DFT results

| Crystal | Space group | Theory | Average volume per atom [Å³ per atom] |
|---|---|---|---|
| potassium manganese chromium fluoride (K2MnCrF6) | I4/mmm | r2SCAN | 14.5 |
| lutetium sulfide (LuS2) | P2_1/c | HSE06 | 19.2 |